DFT results

alpha-Zr (11-20) (No. 194), 11.1 Å film; LDA; E_surf: 1.93 J/m2 [observed: Zr (α (hcp), P63/mmc): mean surface energy 1.9 J/m²]
TiNbO4 (010) (No. 65), 13.5 Å film; PBEsol; E_surf: 0.57 J/m2